[DFT (PBE)] SnHfO4 (Cmmm), Y substituting for Hf (Y_Hf), -0.8% (010) epitaxial strain ({110} in tetragonal indexing), dopant fraction 1/4 (remark: doubtful: it includes the strain energy of another functional's geometry): ΔE_sub = 2.8 eV